DFT results

low-density amorphous InGaZnO4 (5.24 g/cm³), In atom (neighbours O at 2.07, 2.11, 2.12, 2.15 and 2.17 Å; nearest metal In at 3.24 Å; 4.57 Å from the defect) at an O vacancy holding one H (charge 0; as H on metal; the missing O was bonded to 2 In, 1 Ga and 1 Zn; nearest metals Zn at 1.7 Å, Ga at 1.9 Å, In at 2.3 Å, In at 2.6 Å and In at 3.9 Å)
functional: DFT (r2SCAN)
remark: a learned potential made the glass; this form is never the stable one in HSE06
l = 0 component of the spin population in the atom's PAW augmentation sphere: 0.003 electrons
p spin population ρ_p inside the atom's PAW sphere: 0.001 electrons
n_d↑ − n_d↓ in the atom's PAW sphere: 0.001 electrons

amorphous In-Ga oxide (In:Ga = 1:5), O atom (neighbours Ga at 1.79 Å (which has 3 O), Ga at 1.84 Å (5 O), Ga at 2.22 Å (5 O); 4.27 Å from the defect) at an O vacancy holding one H (charge 0; as H on metal; the missing O was bonded to 4 Ga; nearest metals Ga at 1.9 Å, Ga at 2.1 Å, Ga at 2.5 Å, Ga at 2.5 Å and Ga at 2.6 Å)
functional: HSE06 on r²SCAN geometries
remark: a learned potential made the glass; it may ionize in a larger cell; this form is never the stable one in HSE06
l = 0 component of the spin population in the atom's PAW augmentation sphere: 0.009 electrons
p spin population ρ_p inside the atom's PAW sphere: 0.043 electrons